Ca2Zn7Cu5Ge4 in Fmm2 | PET-OMat-S (machine-learned potential) | compression modulus: 72 GPa
Ti5Cr2C2N5 in R3m | MACE-MPA-0 (machine-learned potential) | compression modulus: 246 GPa
TiNb5Mo4Co2 in I4mm | DFT-PBEsol | compression modulus: 220 GPa
Ti₄Co₃NiSi₄ in No. 6 | PET-OMat-S (machine-learned potential) | compression modulus: 170 GPa
Ga4AlSb5 in I-4m2 | DFT-PBEsol | compression modulus: 52 GPa
ordered GaP₀.₅Sb₀.₅ in No. 31 | DFT-PBEsol | compression modulus: 64 GPa
ordered PbSe₀.₂₅S₀.₇₅ in No. 65 | DFT-r2SCAN | compression modulus: 56 GPa
ordered In₀.₇₅Ga₀.₂₅As₀.₂₅Sb₀.₇₅ in No. 160 | SevenNet-l3i5 (machine-learned potential) | compression modulus: 37 GPa
Li₃NbO₄ in No. 31 | DFT-PBEsol | compression modulus: 56 GPa
SrBe2P2 in I4/mmm | PET-MAD-S 1.6+D3(BJ) (machine-learned potential) | compression modulus: 74 GPa
Sr2RuCuO6 in I4/m | MACE-MPA-0 (machine-learned potential) | compression modulus: 118 GPa
Na2LaSbTeS3 in Pm | DFT-PBEsol | compression modulus: 38 GPa
BaMgO₂ in No. 152 | SevenNet-0 (machine-learned potential) | compression modulus: 74 GPa
Zr4GeC2S in P-6m2 | DFT-PBEsol | compression modulus: 166 GPa
Ti₃Co₃RuAl in No. 20 | PET-OMat-S (machine-learned potential) | compression modulus: 171 GPa
NaLiMnI₃Br in No. 1 | DFT-HSE06 | compression modulus: 7 GPa